DFT results

crystal & space group & theory & density of states N(E) averaged over approximately E$_{F}$ ± 0.2 eV [states/eV per atom] & Fermi velocity averaged over the Fermi surface [10⁵ m/s] \\
\hline
CuSe & P4/nmm & LDA & 0.671 & 4.810 \\